DFT results

At the PET-OMAD-S (machine-learned potential) level, wurtzite GaSb [P63mc] (-2% biaxial strain in the (10-10) plane) shows a lowest optical phonon at the zone centre (negative if imaginary) of 36.44 cm⁻¹.
According to GGA-PBEsol, TiAl [P4/nmm] (-0.5% uniaxial strain along [100]) has a lowest optical phonon at the zone centre (negative if imaginary) of 103.7 cm⁻¹.
At the SevenNet-0 (machine-learned potential) level, Ruddlesden-Popper Sr2SnO4 [I4/mmm] (-1.2% biaxial strain in the (100) plane) shows a lowest optical phonon at the zone centre (negative if imaginary) of 78.82 cm⁻¹.
According to GGA-PBEsol, Ge5Si [P-3m1] (-3% biaxial strain in the (0001) plane, other dimensions held) has a lowest optical phonon at the zone centre (negative if imaginary) of 37.59 cm⁻¹.
According to EAM (force field), hcp Fe [P6₃/mmc, No. 194] ((10-10) plane strained biaxially by +2.25%, remaining dimensions unchanged) has a lowest optical phonon at the zone centre (negative if imaginary) of 72.28 cm⁻¹.
At the Stillinger-Weber (force field) level, ordered HgS₀.₅Se₀.₅ [Cm, No. 8] shows a lowest optical phonon at the zone centre (negative if imaginary) of 47.16 cm⁻¹.
According to GGA-PBE, chalcopyrite BeSiN2 [I-42d] (+2.4% uniaxial strain along [001]) has a lowest optical phonon at the zone centre (negative if imaginary) of 430.2 cm⁻¹, a mean electronic relative permittivity of 4.599, a long-wavelength refractive index (mean over directions) of 2.145 and a birefringence (extraordinary less ordinary index) of 0.021.
According to MACE-MPA-0 (machine-learned potential), L1₀-ordered AuAg (+3% uniaxial deformation along [100]) has a lowest optical phonon at the zone centre (negative if imaginary) of 89.15 cm⁻¹.
At the GGA-PBE level, Ti₂Ga [P6₃/mmc, No. 194] shows a lowest optical phonon at the zone centre (negative if imaginary) of 101.7 cm⁻¹.
According to MACE-MPA-0 (machine-learned potential), In3GaAl2N6 [Cm] has a lowest optical phonon at the zone centre (negative if imaginary) of 78.60 cm⁻¹.
At the SevenNet-0 (machine-learned potential) level, α-LiAlO₂ ((0001) biaxial strain, ε = +1%) shows a lowest optical phonon at the zone centre (negative if imaginary) of 219.7 cm⁻¹.
According to SevenNet-0 (machine-learned potential), Cd2AsBr [P3m1] (on the lattice of Cd2AsCl) has a lowest optical phonon at the zone centre (negative if imaginary) of 31.36 cm⁻¹.